LDA on r2SCAN+rVV10 geometries run on isolated slab with 6 metal-atom layers built from bulk ferroelectric Pca21 Hf₀.₅Zr₀.₅O₂ in the (111) orientation, polar axis c, Hf and Zr in alternate planes, with 1 × (OH⁻ added on the positive face and H⁺ added on the negative face), doped with 1 Ge for Hf per 45 Å² cell, dopants in the outermost cation layer at the polarization's negative face (remark: the same calculation in r2SCAN+rVV10 missed its lab check; includes a lasting rearrangement of the host) finished: E_seg(Ge) vs. slab center, negative means segregation is favored = -0.586 eV per Ge